formula, symmetry, theory, result
ReLiRbCl6, "P-31c, #163", r2SCAN+rVV10, nearest neighbours (Re–Cl) 2.36 Å; nearest neighbours (Li–Cl) 2.53 Å; nearest neighbours (Rb–Cl) 3.23 Å
InLiI4, "P2_1/c, #14", r2SCAN+rVV10, nearest neighbours (In–I) 2.71 Å; nearest neighbours (Li–I) 2.89 Å
RbLiCu2(SO4)2(OH)·H2O, Cm, r2SCAN+U, nearest neighbours (H–O) 0.96 Å; nearest neighbours (S–O) 1.47 Å; nearest neighbours (Li–O) 1.87 Å; nearest neighbours (Cu–O) 1.93 Å; nearest neighbours (Rb–O) 2.80 Å
YCdZn, P-62m, DFT-r2SCAN, nearest neighbours (Cd–Zn) 2.77 Å; nearest neighbours (Y–Zn) 3.03 Å
TiMnNa2Se4, "P2/m, #10", DFT-r2SCAN, nearest neighbours (Ti–Se) 2.60 Å; nearest neighbours (Mn–Se) 2.63 Å; nearest neighbours (Na–Se) 2.91 Å
Mn5Cd3Cl16, "Cm, #8", r2SCAN+U, nearest neighbours (Mn–Cl) 2.54 Å; nearest neighbours (Cd–Cl) 2.62 Å
hcp Cs, -, DFT-r2SCAN, nearest neighbours (Cs–Cs) 5.59 Å
Al2Zn3Ti4, "C2/m, #12", DFT-r2SCAN, nearest neighbours (Zn–Zn) 2.56 Å; nearest neighbours (Ti–Ti) 2.73 Å; nearest neighbours (Zn–Al) 2.75 Å
NiCaAs2O7, "P2_1/c, #14", r2SCAN+U, nearest neighbours (As–O) 1.66 Å; nearest neighbours (Ni–O) 1.98 Å; nearest neighbours (Ca–O) 2.36 Å
Ac4Si2Cl3, "P-3m1, #164", r2SCAN+rVV10, nearest neighbours (Ac–Cl) 3.07 Å; nearest neighbours (Ac–Si) 3.11 Å
Ga2NiFe, "P4/mmm, #123", DFT-r2SCAN, nearest neighbours (Fe–Ga) 2.51 Å; nearest neighbours (Ni–Ga) 2.51 Å
Tl3La2ScS6, C2/m, r2SCAN+rVV10, nearest neighbours (Sc–S) 2.63 Å; nearest neighbours (La–S) 2.87 Å; nearest neighbours (Tl–S) 3.16 Å
Cu2Ni3Sc4, "C2/m, #12", DFT-r2SCAN, nearest neighbours (Ni–Ni) 2.34 Å; nearest neighbours (Sc–Ni) 2.50 Å; nearest neighbours (Ni–Cu) 2.54 Å
Ir5Nb4Sb5, "I-4, #82", DFT-r2SCAN, nearest neighbours (Nb–Ir) 2.58 Å; nearest neighbours (Ir–Sb) 2.63 Å
NbLiNaBr6, "P-31c, #163", r2SCAN+rVV10, nearest neighbours (Nb–Br) 2.58 Å; nearest neighbours (Li–Br) 2.69 Å; nearest neighbours (Na–Br) 2.92 Å
Hf3PuCe2N6, "C2/m, #12", DFT-r2SCAN, nearest neighbours (Hf–N) 2.24 Å; nearest neighbours (Pu–N) 2.52 Å; nearest neighbours (Ce–N) 2.53 Å